DFT results

| compound | symmetry | theory | bulk modulus B0 [GPa] |
|---|---|---|---|
| ordered Cs1.5Na0.5AuSb | Pm, no. 6 | DFT (PBEsol) | 14 |
| Zn3Al2O6 | R3m | DFT (PBEsol) | 177 |